DFT results

Within transition-state theory on r²SCAN+rVV10, the reaction Mo(NMe2)4 → Mo(NMe2)3* + NMe2* (Mo(NMe2)4 = tetrakis(dimethylamido)molybdenum) on pristine (100) surface of TiN (1.16 nm² cell, gas at 10 Pa) (remark: this method missed its lab check on sticking probabilities; a higher saddle may lie on the way; a structure isn't fully relaxed; crowded by its periodic images; the path was followed in a higher electronic state; with estimated vibrations) is found to have a log10 of the pre-exponential factor for the reaction from the adsorbed state in s⁻¹ at 250 °C of 11.7 and a log10 k_fwd (k_fwd in s⁻¹, adsorbed reactant) at 250 °C of 3.1.

Within PBEsol ΔSCF on r²SCAN+rVV10 geometries, a C atom (bonded to 3 H and Pt, and to 2 Ru of the surface) of intact adsorbed Pt(MeCp)Me3 on bare, unpassivated (110) RuAl (coverage 1.00 per nm²) (remark: its lab check passed, but had no case like this; partly dissociated, with a bond stretched by over 18%; at best metastable, as a reacted form is lower) is found to have a binding energy of the C 1s photoemission line (zero at the Fermi level, calibrated using one measured line) of 284.37 eV.